With vdW-DF-C09, we obtain for the (11-20) surface plane of trigonal WAlN2 (space group No. 156) (d_slab = 7.5 Å) (remark: doubtful: it includes the strain energy of another functional's geometry) a surface formation energy of 1.81 J/m². Calculations on the (11-20) surface plane of rhombohedral ordered AlAs0.25Sb0.75 (space group No. 160) (d_slab = 6.4 Å) with r2SCAN yield a surface formation energy of 0.69 J/m².